DFT results

* SnAuCu2 [F-43m]: PBEsol lattice parameter a 6.310 angstrom, mass per unit volume 11.70 g/cc, mean nearest-neighbor separation 2.732 angstrom
* NbHfO4 [P-4m2], (001) in-plane biaxial strain of -1%: PBE lattice parameter a 3.542 angstrom, length of lattice vector c 5.173 angstrom, mass per unit volume 8.580 g/cc, mean nearest-neighbor separation 2.042 angstrom, shortest O–neighbor distance in the first coordination shell 2.032 angstrom, maximum first-shell O–neighbour separation r_max 2.051 angstrom